First-principles data

Ba4ZrSnTi2O12 (Pmm2) / r2SCAN (remark: doubtful: it includes the strain energy of another functional's geometry) / formation energy referenced to the Amm2 phases of Ba2SnTiO6 and Ba2ZrTiO6 -9.275 meV/atom